Ta2Fe3Si (space group P6_3/mmc) | DFT (r2SCAN) | max. atomic-sphere spin moment ms: 2.13 μB | altermagnetic stabilisation energy, min E_other − min EAM: -235 meV per magnetic atom
Sr3MgTc2O9 (space group P-3m1) | DFT (r2SCAN) | max. atomic-sphere spin moment ms: 0.89 μB
CuCoF5 (space group Immm) | r2SCAN+U | max. atomic-sphere spin moment ms: 2.98 μB
KCoO2 (space group I-42d) | r2SCAN+U | max. atomic-sphere spin moment ms: 2.74 μB | mean spin-splitting energy over the uppermost 1 eV of the occupied bands: 0.014 eV | average spin splitting within 1 eV above the conduction band minimum: 0.003 eV | altermagnetic stabilisation energy, min E_other − min EAM: 62 meV per magnetic atom
Mn2NiSn3 (space group Cmmm) | DFT (r2SCAN) | max. atomic-sphere spin moment ms: 3.40 μB | altermagnetic stabilisation energy, min E_other − min EAM: -150 meV per magnetic atom
CeOsSi (space group P4/nmm) | DFT (r2SCAN) | max. atomic-sphere spin moment ms: 0.81 μB
FeCoIr2 (space group I4/mmm) | DFT (r2SCAN) | max. atomic-sphere spin moment ms: 3.12 μB
Gd2GeB2O8 (space group Pbcn) | DFT (r2SCAN) | max. atomic-sphere spin moment ms: 6.86 μB | altermagnetic stabilisation energy, min E_other − min EAM: -0.2 meV per magnetic atom